{"compound": "crystalline GaAlAs2 (P-4m2) with 6.8×10²⁰ cm⁻³ of C impurities at 6.25% Al-site occupancy", "system": "ordered alloy, neutral dopants in a periodic supercell, undoped r2SCAN lattice parameters, without SOC", "method": "TASK on r2SCAN geometries", "remark": "not checked against measurements", "computed change in the band gap on doping (between the host-like band edges) [eV]": -0.082}
{"compound": "1.4×10²¹ cm⁻³ Si-doped InAlP2 (P-4m2 host, In-site dopant fraction 12.5%)", "system": "ordered alloy, neutral dopants in a periodic supercell, undoped r2SCAN lattice parameters, without SOC", "method": "HSE06 on r2SCAN geometries", "remark": "this method missed its lab check", "computed change in the band gap on doping (between the host-like band edges) [eV]": -0.112}
{"compound": "2H-MoSe2 (P63/mmc) with Sb on 2.08% of the Se sites (6.7×10²⁰ cm⁻³)", "system": "bulk layered crystal, periodic array of neutral dopants, at the undoped r2SCAN+rVV10 lattice, no spin-orbit coupling", "method": "r2SCAN on r2SCAN+rVV10 geometries", "remark": "the same calculation in HSE06 missed its lab check", "computed change in the band gap on doping (between the host-like band edges) [eV]": -0.045}
{"compound": "Ge (Fd-3m) with S on 0.781% of the Ge sites (3.4×10²⁰ cm⁻³)", "system": "periodic array of neutral dopants, at the undoped r2SCAN lattice, no spin-orbit coupling, conduction band edge taken at L", "method": "r2SCAN meta-GGA", "remark": "not checked against measurements; the band edge that is followed isn't the host's outermost in this method; its carriers are neither clearly free nor bound", "computed change in the band gap on doping (between the host-like band edges) [eV]": -0.026}
{"compound": "wz-CdSe (P6_3mc) with 2.78% Al substitution on the Cd sublattice, 4.9×10²⁰ cm⁻³", "system": "periodically arranged neutral impurities, cell dimensions from r2SCAN+rVV10 for the undoped crystal, no spin-orbit interaction", "method": "HSE06 on r2SCAN geometries", "remark": "this method missed its lab check", "computed change in the band gap on doping (between the host-like band edges) [eV]": -0.067}
{"compound": "CdTe (F-43m) at a substitutional Al doping level of 4.5×10²⁰ cm⁻³ (Cd-site dopant fraction x = 3.12%)", "system": "periodically arranged neutral impurities, cell dimensions from r2SCAN+rVV10 for the undoped crystal, no spin-orbit interaction", "method": "TASK on r2SCAN geometries", "remark": "the same calculation in HSE06 missed its lab check", "computed change in the band gap on doping (between the host-like band edges) [eV]": -0.028}
{"compound": "Ta-doped β-Ga2O3 (C2/m, 4.17% of Ga sites substituted, 1.6×10²¹ cm⁻³)", "system": "charge-neutral periodic doping, site bonded to 6 oxygen atoms, cell fixed to the undoped r2SCAN lattice, dopant site symmetry m, no spin-orbit interaction", "method": "r2SCAN meta-GGA", "remark": "the same calculation in HSE06 missed its lab check", "computed change in the band gap on doping (between the host-like band edges) [eV]": 0.090}
{"compound": "InP (F-43m) with Ca on 3.12% of the In sites (6.1×10²⁰ cm⁻³)", "system": "periodic array of neutral dopants, at the undoped r2SCAN+rVV10 lattice, no spin-orbit coupling", "method": "LAK on r2SCAN geometries", "remark": "the same calculation in HSE06 missed its lab check", "computed change in the band gap on doping (between the host-like band edges) [eV]": 0.048}
{"compound": "Ia-3 In2O3 containing 1.9×10²¹ Se atoms/cm³ in place of 6.25% of the In atoms", "system": "charge-neutral periodic doping, site bonded to 6 oxygen atoms, cell fixed to the undoped r2SCAN lattice, dopant site symmetry 1, no spin-orbit interaction", "method": "HSE06 on r2SCAN geometries", "remark": "this method missed its lab check; another form is close in energy, and other methods may prefer it", "computed change in the band gap on doping (between the host-like band edges) [eV]": 0.198}
{"compound": "AlP (F-43m) with Cd on 6.25% of the Al sites (1.5×10²¹ cm⁻³)", "system": "periodic array of neutral dopants, at the undoped r2SCAN lattice, no spin-orbit coupling", "method": "r2SCAN meta-GGA", "remark": "the same calculation in HSE06 missed its lab check", "computed change in the band gap on doping (between the host-like band edges) [eV]": -0.106}
{"compound": "MgZnO2 (space group 26, Pmc2₁) with an In concentration of 6.6×10²⁰ cm⁻³ on Zn sites (3.12% of them)", "system": "ordered alloy, neutral dopants in a periodic supercell, undoped r2SCAN lattice parameters, without SOC", "method": "r2SCAN meta-GGA", "remark": "the same calculation in HSE06 missed its lab check", "computed change in the band gap on doping (between the host-like band edges) [eV]": -0.124}
{"compound": "hexagonal 2H-MoTe2 (P63/mmc) with Mo sites 4.17% occupied by Nb (5.4×10²⁰ dopants/cm³)", "system": "bulk layered structure, periodically repeated neutral impurities, r2SCAN+rVV10 lattice of the pure host, spin-orbit coupling not included", "method": "TASK on r2SCAN+rVV10 geometries", "remark": "the same calculation in HSE06 missed its lab check", "computed change in the band gap on doping (between the host-like band edges) [eV]": -0.029}